First-principles data

In2ScGaO6 (R3) by DFT (PBE) => density 6.062 g cm⁻³, average nearest-neighbor distance ⟨dNN⟩ 2.048 Å, a 5.391 Å, lattice constant c 14.38 Å, average nearest-neighbor distance around Sc (CN = 6) 2.148 Å, average nearest-neighbor distance around Ga (CN = 6) 2.052 Å
As2Te3, neutral Te vacancy (site 2 of 2) in a sheet, 30-atom cell, Te-rich by DFT-LDA (remark: doubtful: it includes the strain energy of another functional's geometry) => defect formation enthalpy ΔHf 0.67 eV
GaBAl6P8 (P1) by DFT (r2SCAN) => average nearest-neighbor distance around B (CN = 4) 2.076 Å
Al4In2P3As3 (Cm) by DFT (PBE) => average volume per atom 23.9 A^3/atom
ordered AlP0.5As0.5(11-20) surface (R3m), 5.9 Å thin film by PBE+D3 => EA 5.08 eV
AuCuSn2(11-20) surface (P-3m1), 8.6 Å thin film by DFT (PBE) => work function Φ 4.42 eV
TiNbO4(100) surface (Cmmm), 13.2 Å thin film by DFT (PBEsol) => average nearest-neighbor distance ⟨dNN⟩ 1.906 Å, distance between the top and bottom atomic planes of the slab 12.78 Å, min. internuclear distance 1.808 Å
ordered In0.5Ga0.5As0.5Sb0.5(11-20) surface (P3m1), 4.4 Å thin film by DFT (PBE) => surface energy 0.24 J/m²
Hf4CN3 (C2/m) by SevenNet-0 (machine-learned potential) => G_Hill 108.9 GPa, VRH-averaged elastic modulus E 286.0 GPa, Hill-averaged Poisson ratio 0.313, longitudinal sound velocity vl (polycrystalline) 5.460 km/s, polycrystalline transverse sound velocity 2.850 km/s, Debye characteristic temperature from elastic data 415.9 K
ordered InSe0.5S0.5(100) surface (Pmn2_1), 6.1 Å thin film by HSE06@PBE => EA 4.55 eV
TiVMnFe (P4mm), (110) surface, 8.1 Å film by DFT (PBE) (remark: doubtful) => work function Φ 4.53 eV
chromium phosphorus tetrasulfide (C2/m) by hybrid DFT (HSE06) => magnetic moment 0.50 μB/atom